Calculated properties

Crystal, Symmetry, System, Method, Mean outward shift of the defect site's first shell of neighbours [Å], Largest shift of a host atom [Å]
Sr2Au3Ga4Bi, "P-4m2, #115", "neutral vacancy on the Ga sublattice (V_Ga) (site 1 of 3), 30-atom simulation cell", r²SCAN, 0.039, 0.159
Hf3AuCu2Zn3, "P31m, #157", "neutral vacancy on the Cu sublattice (V_Cu), 27-atom simulation cell", r²SCAN, -0.042, 0.078
TaW3S2Se6, P3m1, "neutral Se vacancy (site 2 of 6), 36-atom cell", r²SCAN+D3(BJ), -0.047, 0.050
Rb3NaRu2O8, "P-3m1, #164", "neutral vacancy on the Rb sublattice (V_Rb) (6-fold site), 42-atom simulation cell", r²SCAN, 0.129, 0.130